Simulation summary

Crystal  Case  Theory  Remark  Sole stable charge state within the In$_{0.5}$Ga$_{0.5}$As band gap [e]
interstitial O near the interface of Al2O3 on cation-terminated In0.5Ga0.5As(001)  0.7 Å into the In0.5Ga0.5As from interface 2, the lower cation-terminated (001) face of In0.5Ga0.5As against Al2O3, bonded to 1 Al + 1 Ga + 1 In at charge 0, bonded to 1 Al + 1 Ga at charge -2  DFT-r2SCAN  one site in one model; shallow levels aren't counted; the defect moves or rebonds away from this site  0.00